{"formula": "cubic Mn6ZnGaN2", "sg": "Fm-3m", "xc": "PET-OMat-S (machine-learned potential)", "formation energy [eV/atom]": -0.31}
{"formula": "cubic NbTaCo4", "sg": "F-43m", "xc": "SevenNet-0 (machine-learned potential)", "formation energy [eV/atom]": -0.22}